DFT results

When Ni3Ru3P4 [Pmm2, orthorhombic] (+1.6% uniaxial strain along [001]) is calculated with revPBE, the density of states within about 0.2 eV of the Fermi level is 0.557 states/eV per atom.
We ran MACE-MPA-0 (machine-learned potential) on ordered Cu2P0.5As0.5 [P4mm, tetragonal] and found that its volume is 14 Å³ per atom.
We ran PBE on In9Ni4La11 [Cmmm, orthorhombic] and found that its net magnetic moment is 0.0 μB per atom.
When VMo3STe7 [P3m1] is calculated with PBE, the net magnetic moment is 0.1 μB per atom.
We ran PBE on Mn3Co3Sn2 [Amm2] (-3% biaxial strain in the (001) plane, other dimensions held) and found that its net magnetic moment is 1.2 μB per atom.
We ran PBEsol on SnO [Fm-3m] and found that its density is 6.992 g/cm³, its mean distance to the nearest neighbour is 2.520 Å, its lattice constant a is 5.039 Å and its mean distance from the Sn site to its 6 nearest neighbours is 2.520 Å. Experimentally, SnO (P4/nmm) has a density of 6.45 g/cm³ (given as specific gravity).
We ran r2SCAN on zinc-blende SnC [F-43m, cubic] and found that its elastic constant C44 is 124.2 GPa, its Poisson's ratio (Hill average) is 0.223, its Vickers hardness (empirical estimate) is 13.98 GPa, its longitudinal speed of sound in a polycrystal is 6.211 km/s, its transverse speed of sound in a polycrystal is 3.707 km/s and its elastic Debye temperature is 483.7 K.
We ran rev-vdW-DF2 on NbTi5N6 [P-3m1, trigonal] (+1.5% uniaxial strain along [1-100]) and found that its density of states within about 0.4 eV of the Fermi level is 0.447 states/eV per atom.